Formula	Symmetry	Theory	Birefringence	Refraction index
Li2CuAs	F-43m	r2SCAN, of the electrons alone, at long wavelengths	0.000	3.614